Simulation summary

r2SCAN+rVV10 predicts that the etch step F2(g) → 2 F (each on 1 Si) (F2 breaking its F-F bond) on non-passivated silicon(111)-(2×2) bearing adatoms and rest atoms (periodic surface cell, 1.54 nm² in area) (remark: not checked against measurements) has a reaction energy from the separated reactants to the product of -9.60 eV.

r2SCAN+rVV10//rev-vdW-DF2 predicts that Al(C2H5)2Cl(ads) → Al(C2H5)Cl(ads) + C2H5(ads) on η2-phase CuAl(001), Al/Cu-terminated, Miller indices referred to axes b < c < a (remark: this method puts whole depositions too far uphill) has an energy of reaction with all species adsorbed separately of 0.02 eV.

rev-vdW-DF2 gives the reaction Al(CH3)* → Al* + CH3* on Al-terminated NiAl(100) (remark: this method puts whole depositions too far uphill) an energy of reaction with all species adsorbed separately of -0.22 eV.

optB88-vdW//rev-vdW-DF2 gives the dissociation of Ir(cyclo[C(CH2)CHCHCHCH])(COD)* into Ir(COD)* and cyclo[C(CH2)CHCHCHCH]* on the Ir(100) surface (cod: 1,5-cyclooctadiene) (remark: this method puts whole depositions too far uphill; an adsorbate's ring lies on the surface, and has nearly left its metal) an energy of reaction with all species adsorbed separately of -1.11 eV.

optB88-vdW//rev-vdW-DF2 predicts that the reaction N2H4* → 2 NH2* on Ru(0001) precovered with 1.3 cod per nm² (1.59 nm² cell, cod: 1,5-cyclooctadiene) (remark: not checked against measurements) has an energy of reaction with all species adsorbed separately of -1.88 eV.